Computed values

In-Ga-Zn oxide (amorphous, 2:1:1 metal atomic ratio), O atom (bonded to 1 In, 1 Ga and 2 Zn at 1.84 to 2.38 Å), pristine, quenched model 4 / LAK on r2SCAN geometries (remark: such values missed their lab check; a learned potential made the glass) / quadrupole coupling C_Q of ¹⁷O 2.09 MHz
oxygen at the coherent interface between Rh(111) and Ru(0001), 0.75 nm² of interface per solute atom, supercell with 1:1 surface cells, rotation angle 0°, in-plane strains in Ru of -0.6% and -0.6% / r2SCAN (remark: not checked against measurements; an idealized interface, with no sites tried inside the Ru; the host has moments that may be an artifact; the conductor would break within itself first) / free-surface segregation energy from an interstitial site in bulk Rh (negative if bound) (solute on the Ru fracture surface) -4.08 eV
elementary step CH3CCH2* → CH3* + CH2C* on TiN(100) with mixed N/Ti termination / harmonic transition-state theory on r2SCAN+rVV10//rev-vdW-DF2 (remark: the same calculation in rev-vdW-DF2 missed its lab check on barriers) / log10 of the forward rate constant in s⁻¹ (200 °C) -3.3 / log10 of the forward rate constant in s⁻¹ (300 °C) -0.6 / log10 of the forward rate constant in s⁻¹ (400 °C) 1.2 / log10 of the backward rate constant in s⁻¹ (300 °C, per site at unit coverages) 5.2
N at the asymmetric 52.2° grain boundary (3 -4 0)/(2 -11 10) (Σ75) in fcc Ir, lowest-energy configuration from the search, coverage 3.61 nm⁻² / r2SCAN (remark: the solute changed the boundary's structure) / shortest N-Ir distance 1.85 Å / mean Bader charge of the N solute atoms -0.85 e / mean Voronoi volume of the N solute atoms 12.2 Å³